Formula & Space group & Case & Theory & Result \\
\hline
HfSbTe & Immm & - & DFT-r2SCAN & unit-cell parameter a 3.904 Å; b lattice parameter 5.778 Å; c 13.53 Å; density ρ 9.310 g/cc; mean distance to the closest neighbouring atom 2.895 Å; minimum nearest-neighbour distance 2.817 Å \\
Hf3Fe2In3 & P31m & Zn substituting for In, 1 in 9 & DFT-r2SCAN & unit-cell parameter a 7.211 Å; c 3.225 Å; average nearest-neighbor distance at the 12-coordinate dopant site 2.987 Å; change in cell volume per atom -1.295 % \\
Y4SiSb2 & I-42d & Ti substituting for Y, 1 in 16 & DFT-r2SCAN & unit-cell parameter a 8.952 Å; c 9.223 Å; average nearest-neighbor distance at the 9-coordinate dopant site 3.202 Å; change in cell volume per atom -1.053 % \\
LaPtI & - & sheet & DFT-r2SCAN & unit-cell parameter a 4.421 Å; thickness between the outermost atoms 8.276 Å \\
Y2Pt9Sb & P4/mmm & Sn substituting for Sb, 1 in 4 & DFT-r2SCAN & unit-cell parameter a 4.083 Å; c 12.21 Å; average nearest-neighbor distance at the 12-coordinate dopant site 2.848 Å; change in cell volume per atom -0.131 % \\
PtAgCu3 & I4mm & - & DFT-r2SCAN & unit-cell parameter a 2.783 Å; c 17.27 Å \\
ordered Mg0.5Zn0.5O & I4_1/amd & - & DFT-r2SCAN & unit-cell parameter a 4.228 Å; c 8.517 Å; density ρ 5.309 g/cc; mean distance to the closest neighbouring atom 2.096 Å; minimum nearest-neighbour distance 2.090 Å \\
AlB2-type MgB2 & P6/mmm & Br substituting for B, 1 in 48 & DFT-r2SCAN & unit-cell parameter a 3.100 Å; c 3.543 Å; average nearest-neighbor distance at the 3-coordinate dopant site 2.224 Å; change in cell volume per atom 2.999 % \\
AcHO2 & P2_1 & - & DFT-HSE06 & unit-cell parameter a 4.484 Å; b lattice parameter 4.089 Å; c 6.647 Å; density ρ 7.346 g/cc; mean distance to the closest neighbouring atom 1.721 Å; β angle of the conventional unit cell 105.3 degrees \\
Ti4AuInN2 & P-6m2 & - & DFT-r2SCAN & unit-cell parameter a 3.060 Å; c 13.68 Å \\
monoclinic ZnAs2 & - & Ga substituting for Zn (site 1 of 2), 1 in 16 & DFT-r2SCAN & unit-cell parameter a 9.243 Å; b lattice parameter 7.683 Å; c 8.083 Å; average nearest-neighbor distance at the 4-coordinate dopant site 2.468 Å; change in cell volume per atom 0.379 % \\
Pd2SnSe3 & P-3 & - & DFT-r2SCAN & unit-cell parameter a 7.587 Å; c 5.112 Å \\